DFT results

With rev-vdW-DF2, we obtain for Rh(C₂H₄)F₅ on Al/Rh-terminated RhAl(110) (remark: this method missed its lab check; some starts fell apart, so it may be short-lived) a formation energy taking Rh(s), CH₄(g), HF(g) and H₂(g) as the reference states of 1.83 eV.

With RPBE//rev-vdW-DF2, we obtain for CHCNH adsorbed on the Rh (111) facet (remark: the same calculation in rev-vdW-DF2 missed its lab check) a formation energy referenced to gas-phase CH₄, NH₃ and H₂ of 3.73 eV.